Calculations on rhombohedral lithium calcium silver phosphide (Li2CaAg2P2) [R-3m] (-0.8% (10-10) biaxial strain) with r2SCAN meta-GGA yield a unit-cell edge length c of 22.55 Å, a crystal density of 4.560 g/cm^3, an average nearest-neighbor distance ⟨d_NN⟩ of 2.594 Å, a minimum first-shell distance around Li of 2.526 Å, a d_max from Li to its first coordination shell of 3.344 Å and an ε_⊥ (normal to the (10-10) plane) of 0.528 %.

With OFR2, we obtain for orthorhombic Sn4SiGe3 [Pmm2] an electronic density of states near the Fermi level (within about 0.2 eV) of 0.087 states/eV per atom.